Calculated properties

Calculations on Nb<sub>2</sub>N<sub>2</sub>SO in No. 2 with GGA-PBEsol yield a formation energy referenced to the P21/c phases of NbNO and NbNS of 61.11 meV per atom.